Simulation summary

crystal  space group  theory  volume [Å³/atom]
PbMg3Zn12Te16 (lead magnesium zinc telluride)  I-4m2  HSEsol  29.8
Sr2Bi2O2Te3  C2/m  DFT-r2SCAN  28.6
MoPt15B16  Cm  DFT-r2SCAN  11.6
Ba3Sn2O7 (barium tin oxide)  I4/mmm  DFT-r2SCAN  15.5